Crystal, Symmetry, System, Functional, Remark, Result
InAs, F-43m, "under a constant hydrostatic pressure of 8 GPa, in tension along [100], other stresses relaxed, stress and strain counted from the hydrostatic state", r²SCAN, past the first instability in r2SCAN, "transverse strain (along [010], at 20% tensile strain) -6.7 %; transverse strain (along [010], at 22.5% tensile strain) -7.4 %; transverse strain (along [010], at 25% tensile strain) -8.2 %; transverse strain (along [010], at 27.5% tensile strain) -9.0 %; transverse strain (along [010], at 30% tensile strain) -10.0 %; transverse strain (along [010], at 31.2% tensile strain) -10.6 %"
IrAl₃, "P6₃/mmc, #194", "Na3As-type structure, in tension along [10-10], other stresses relaxed", r²SCAN, -, "transverse strain (perpendicular to the load and to [-12-10], at 13.1% tensile strain) -0.3 %; transverse strain (perpendicular to the load and to [-12-10], at 13.4% tensile strain) -0.2 %; transverse strain (perpendicular to the load and to [-12-10], at 13.8% tensile strain) -0.1 %; transverse strain (perpendicular to the load and to [-12-10], at 15% tensile strain) 0.2 %"
W₅Si₃, "I4/mcm, #140", "W5Si3-type structure, in tension along [001], other stresses relaxed", r²SCAN, past the first instability in r2SCAN, "transverse strain (along [100], at 7.5% tensile strain) -1.7 %; transverse strain (along [100], at 10% tensile strain) -2.2 %; transverse strain (along [100], at 12.5% tensile strain) -2.7 %; transverse strain (along [100], at 15% tensile strain) -3.2 %; transverse strain (along [100], at 17.5% tensile strain) -3.6 %; transverse strain (along [100], at 20% tensile strain) -4.0 %"
AlN, "F4̄3m, #216", "in tension along [111], other stresses relaxed", r²SCAN, -, "transverse strain (along [1-10], at 15% tensile strain) -0.8 %; transverse strain (along [1-10], at 16.2% tensile strain) -0.8 %; transverse strain (along [1-10], at 17.5% tensile strain) -0.7 %"